Computed values

At the HSE06 (partly with r2SCAN force constants) + T-matrix and Boltzmann transport level, scandium replacing aluminum (Sc_Al) in alpha-Al2O3 (q = -1, 1 unpaired spin, defect density 1e20 cm⁻³, without phonon-carrier scattering) (remark: the same calculation in r2SCAN missed its lab check on dopants that give free carriers; the defect's scattering is probably a little low; leaves out scattering by the defect's spin or reorientation) shows a mode-averaged phonon-defect scattering rate at ν = 2 THz of 1.0 ns⁻¹, a mode-averaged phonon-defect scattering rate at ν = 3 THz of 6.2 ns⁻¹, a mode-averaged phonon-defect scattering rate at ν = 4 THz of 29 ns⁻¹, a mode-averaged phonon-defect scattering rate at ν = 6 THz of 190 ns⁻¹, a mode-averaged phonon-defect scattering rate at ν = 8 THz of 130 ns⁻¹ and a mode-averaged phonon-defect scattering rate at ν = 12 THz of 140 ns⁻¹. At the r2SCAN + T-matrix and Boltzmann transport level, interstitial zinc (Zn_i) in 4H-SiC (4H polytype, neutral charge state, defect concentration 1 × 10²⁰ cm⁻³) (remark: this method missed its lab check) shows a mode-averaged phonon-defect scattering rate at ν = 2 THz of 1.0 ns⁻¹, a mode-averaged phonon-defect scattering rate at ν = 3 THz of 130 ns⁻¹, a mode-averaged phonon-defect scattering rate at ν = 4 THz of 140 ns⁻¹, a mode-averaged phonon-defect scattering rate at ν = 6 THz of 140 ns⁻¹, a mode-averaged phonon-defect scattering rate at ν = 8 THz of 120 ns⁻¹ and a mode-averaged phonon-defect scattering rate at ν = 12 THz of 100 ns⁻¹. According to r2SCAN + T-matrix and Boltzmann transport, interstitial arsenic (As_i) in periclase (MgO) (charge -1, defect conc. 1E20 cm-3, w/o free-carrier scattering) (remark: this method missed its lab check on dopants that give free carriers; the defect's scattering is probably a little low) has a mode-averaged phonon-defect scattering rate at ν = 2 THz of 32 ns⁻¹, a mode-averaged phonon-defect scattering rate at ν = 3 THz of 480 ns⁻¹, a mode-averaged phonon-defect scattering rate at ν = 4 THz of 720 ns⁻¹, a mode-averaged phonon-defect scattering rate at ν = 6 THz of 340 ns⁻¹, a mode-averaged phonon-defect scattering rate at ν = 8 THz of 260 ns⁻¹ and a mode-averaged phonon-defect scattering rate at ν = 12 THz of 350 ns⁻¹. At the HSE06 (partly with r2SCAN force constants) + T-matrix and Boltzmann transport level, antimony replacing zinc (Sb_Zn) in zinc-blende ZnSe (charge +1, defect conc. 1E20 cm-3, w/o free-carrier scattering) (remark: the same calculation in r2SCAN missed its lab check on dopants that give free carriers; the defect's scattering is probably a little low; from a small supercell, whose images affect the defect strongly) shows a mode-averaged phonon-defect scattering rate at ν = 0.5 THz of 1.4 ns⁻¹, a mode-averaged phonon-defect scattering rate at ν = 1 THz of 230 ns⁻¹, a mode-averaged phonon-defect scattering rate at ν = 1.5 THz of 75 ns⁻¹, a mode-averaged phonon-defect scattering rate at ν = 2 THz of 60 ns⁻¹ and a mode-averaged phonon-defect scattering rate at ν = 3 THz of 34 ns⁻¹. At the PBEsol (partly with r2SCAN force constants) + T-matrix and Boltzmann transport level, interstitial Au in zinc-blende GaAs in F-43m (charge +1, no free-carrier scattering, 1e20 defects/cm³) (remark: the same calculation in r2SCAN missed its lab check on dopants that give free carriers; the defect's scattering is probably a little low; rough, as an atom is too loosely held to be harmonic) shows a mode-averaged phonon-defect scattering rate at ν = 0.5 THz of 0.25 ns⁻¹, a mode-averaged phonon-defect scattering rate at ν = 1 THz of 26 ns⁻¹, a mode-averaged phonon-defect scattering rate at ν = 1.5 THz of 77 ns⁻¹, a mode-averaged phonon-defect scattering rate at ν = 2 THz of 80 ns⁻¹, a mode-averaged phonon-defect scattering rate at ν = 3 THz of 65 ns⁻¹ and a mode-averaged phonon-defect scattering rate at ν = 4 THz of 120 ns⁻¹. At the PBEsol (partly with r2SCAN force constants) + T-matrix and Boltzmann transport level, Te on Ge's site in diamond-cubic Ge in Fd-3m (charge +1, 1 unpaired electron, no free-carrier scattering, 1e20 defects/cm³) (remark: the same calculation in r2SCAN missed its lab check on dopants that give free carriers; leaves out scattering by the defect's spin or reorientation; from a small supercell, whose images affect the defect strongly; the host's gap nearly or wholly closes in this functional) shows a mode-averaged phonon-defect scattering rate at ν = 0.5 THz of 0.049 ns⁻¹, a mode-averaged phonon-defect scattering rate at ν = 1 THz of 1.0 ns⁻¹, a mode-averaged phonon-defect scattering rate at ν = 1.5 THz of 16 ns⁻¹, a mode-averaged phonon-defect scattering rate at ν = 2 THz of 52 ns⁻¹, a mode-averaged phonon-defect scattering rate at ν = 3 THz of 33 ns⁻¹ and a mode-averaged phonon-defect scattering rate at ν = 4 THz of 35 ns⁻¹. At the r2SCAN + T-matrix and Boltzmann transport level, interstitial arsenic (As_i) in beta-Ga2O3 in C2/m, monoclinic (charge +5, defect conc. 1E20 cm-3, w/o free-carrier scattering) (remark: this method missed its lab check on dopants that give free carriers; the defect's scattering is probably a little low) shows a mode-averaged phonon-defect scattering rate at ν = 1.5 THz of 19 ns⁻¹, a mode-averaged phonon-defect scattering rate at ν = 2 THz of 130 ns⁻¹, a mode-averaged phonon-defect scattering rate at ν = 3 THz of 250 ns⁻¹, a mode-averaged phonon-defect scattering rate at ν = 4 THz of 250 ns⁻¹ and a mode-averaged phonon-defect scattering rate at ν = 6 THz of 290 ns⁻¹. At the PBEsol (partly with r2SCAN force constants) + T-matrix and Boltzmann transport level, Mn on Ga's site in ZnInGaO4 in R3m (ordered model, neutral, 4 unpaired electrons, 1e20 defects/cm³) (remark: the same calculation in r2SCAN missed its lab check; leaves out scattering by the defect's spin or reorientation; the real, disordered material conducts heat much less well) shows a mode-averaged phonon-defect scattering rate at ν = 0.5 THz of 0.0035 ns⁻¹, a mode-averaged phonon-defect scattering rate at ν = 1 THz of 0.050 ns⁻¹, a mode-averaged phonon-defect scattering rate at ν = 1.5 THz of 0.28 ns⁻¹, a mode-averaged phonon-defect scattering rate at ν = 2 THz of 0.98 ns⁻¹, a mode-averaged phonon-defect scattering rate at ν = 3 THz of 13 ns⁻¹ and a mode-averaged phonon-defect scattering rate at ν = 4 THz of 9.6 ns⁻¹.